Calculated properties

Compound  Symmetry  System  Functional  Remark  Result
PtTe2F  C2/m  -  r²SCAN and r²SCAN+rVV10  -  electronic contribution to the dielectric constant 17.3; ε_0 − ε_∞ 6.54; refractive index (RI) 4.15; birefringence 2.128; sub-bandgap reflectance 0.375; electronic part of the polarisability (α_el) 18.2 Å³ per formula unit
alpha-PbAlO(BO₃)  -  for T = 300 K  r2SCAN  -  lattice thermal conductivity κ_L of an individual 100 nm crystallite along the a axis 2.8 W m⁻¹ K⁻¹; lattice thermal conductivity κ_L of an individual 100 nm crystallite along the b axis 4.7 W m⁻¹ K⁻¹; intragranular κ_lat along the c axis (grain size 100 nm) 3.2 W m⁻¹ K⁻¹
Sr2Ni(BO3)2  C2/m  -  r²SCAN+U  -  vibrational contribution to the free energy at 50 K 86 meV atom⁻¹; vibrational contribution to the free energy at 100 K 85 meV atom⁻¹; vibrational contribution to the free energy at 200 K 76 meV atom⁻¹; vibrational contribution to the free energy at 298 K 61 meV atom⁻¹; vibrational contribution to the free energy at 600 K -20 meV atom⁻¹; vibrational contribution to the free energy at 1000 K -178 meV atom⁻¹
matlockite-type strontium chloride fluoride  P4/nmm, no. 129  n-type carriers  HSE06 with spin–orbit coupling  -  maximum PF/τ at 600 K with a Seebeck coefficient of at least 100 μV/K in magnitude 10 ×10¹⁰ W/(m K² s); maximum PF/τ at 900 K with a Seebeck coefficient of at least 100 μV/K in magnitude 24 ×10¹⁰ W/(m K² s)
half-Heusler TaFeSb  -  -  r2SCAN  -  gravimetric heat capacity at constant volume (298 K) 0.192 kJ/(kg K)
delafossite AgScO₂  -  holes in the valence band  HSE06 with spin–orbit coupling  -  absolute Seebeck coefficient S(T = 900 K) at doping level N = 1e+18 cm⁻³ 834 μV/K; absolute Seebeck coefficient S(T = 900 K) at doping level N = 1e+19 cm⁻³ 636 μV/K; absolute Seebeck coefficient S(T = 900 K) at doping level N = 1e+20 cm⁻³ 438 μV/K; absolute Seebeck coefficient S(T = 900 K) at doping level N = 1e+21 cm⁻³ 243 μV/K
cubic Ni₂NbAl  Fm-3m, no. 225  -  r2SCAN  without LO-TO splitting  maximum zone-center phonon frequency (no LO-TO splitting) 307 cm^-1
BaCu(TeO3)2  C2/c  at 600 K  r2SCAN  -  a-axis lattice thermal conductivity 0.75 W m⁻¹ K⁻¹; lattice contribution to the b-axis thermal conductivity 1.3 W m⁻¹ K⁻¹; κ_lat (c axis) 1.1 W m⁻¹ K⁻¹
Aurivillius-phase strontium bismuth niobium oxide  Cmc2₁, no. 36  -  r2SCAN  -  elastic modulus c44 41.3 GPa; elastic modulus c55 60.3 GPa; elastic modulus c66 57.8 GPa
orthorhombic Ba₄Cu₂Sc₂O₉  Fmmm, no. 69  -  r2SCAN  -  ΔH_f -2.70 eV per atom
monoclinic Mg₂Sn₂AsP₃  C2, no. 5  -  r²SCAN with spin–orbit coupling  -  intrinsic electrical conductivity in the most conductive direction divided by the relaxation time at 900 K 0.00031 ×10¹⁸ per Ω m s; undoped σ/τ along the second-best conducting axis at 900 K 0.00028 ×10¹⁸ per Ω m s; σ_3/τ (undoped, 900 K) 0.00025 ×10¹⁸ per Ω m s
EuMoO4  I41/a  -  HSE06  -  electronic contribution to the dielectric constant 5.65; refractive index (RI) 2.38; birefringence 0.117; sub-bandgap reflectance 0.166; electronic part of the polarisability (α_el) 12.1 Å³ per formula unit
triclinic V₇S₈  P-1, no. 2  -  r2SCAN  -  average volume per atom 16.2 Å^3/atom
chalcopyrite silver thioaluminate  -  -  r2SCAN  signs depend on the cell's orientation  linear electrooptic coefficient r41 (ionic term) -1.14 pm/V; linear electrooptic coefficient r63 (ionic term) -1.15 pm/V
wurtzite zinc telluride  -  -  r2SCAN  -  thermal expansion contribution to the band gap temperature coefficient at 300 K -0.17 meV/K; lattice expansion contribution to the zero-point renormalization of the band gap -23 meV; lattice-expansion term of the band-gap renormalisation at 300 K -58 meV
monoclinic BiRuSe  P2₁/c, no. 14  for T = 600 K  r2SCAN  -  median phonon MFP for thermal transport 55 nm; v_median of heat-carrying phonons 2.4 km s⁻¹; median lifetime of heat-carrying phonons 20 ps